ScCs$_2$Cl$_5$ [P4/mmm, tetragonal] by DFT-HSE06 => average volume per atom 36.7 Å^3/atom
MnRuSr$_2$O$_6$ [P4/mcc, tetragonal] by DFT-PBEsol (remark: doubtful) => average volume per atom 11.3 Å^3/atom
Pb$_3$Sn$_2$S$_2$Se$_3$ [R3m, rhombohedral] by DFT-r2SCAN => average volume per atom 27.5 Å^3/atom
Ta3Ir2 [P4/mmm] by SOGGA11 => average volume per atom 16.8 Å^3/atom